Calculated properties

Formula, Case, Theory, Remark, Result
BBr on the (321) surface of molybdenum, -, rev-vdW-DF2, "some starts fell apart, so it may be short-lived", sum of net atomic Bader charges over the adsorbate -0.85 e; ΔΦ upon adsorption (1 adsorbate per 1.11 nm²) -0.01 eV; maximum harmonic vibrational wavenumber of the adsorbate 556 cm^-1
atomic Ir adsorbed on Ir(111) precovered with 5.8 CO per nm², 1.03 nm² cell, rev-vdW-DF2, -, sum of net atomic Bader charges over the adsorbate 0.25 e; adsorbate-induced work function change 0.01 eV; maximum harmonic vibrational wavenumber of the adsorbate 191 cm^-1
Ru(acac)3 adsorbed on β-Si3N4(0001) with 6.0 F and 6.0 NH per nm², "coverage 0.67 per nm², intact", r²SCAN+rVV10, -, "adsorbate charge state from Bader charge analysis (net charge, electron gain negative) 0.05 e; adsorbate-induced shift of the vacuum level -0.50 eV; absolute Hirshfeld spin moment of the adsorbate 0.98 Bohr magnetons"
NbCp(CO)3 adsorbed on Si-terminated NbSi2(10-12), -, rev-vdW-DF2, the surface itself rearranges, sum of net atomic Bader charges over the adsorbate -0.65 e; ΔΦ upon adsorption (1 adsorbate per 2.05 nm²) -0.53 eV; maximum harmonic vibrational wavenumber of the adsorbate 3158 cm^-1